- orthorhombic Al4NP2As (Amm2): DFT-PBEsol energy of formation -0.52 eV per atom